DFT results

V_Si near the fully strained Si$_{0.75}$Ge$_{0.25}$/Si(001) heterointerface, 2.1 Å deep in Si$_{0.75}$Ge$_{0.25}$, measured from interface 1, 4-fold coordinated by Si by hybrid DFT (HSE06) (remark: one site in one model) → net spin magnetic moment in charge state -2 0.00 μ_B, minimum silicon–silicon separation across the vacancy in the -2 charge state 2.58 Å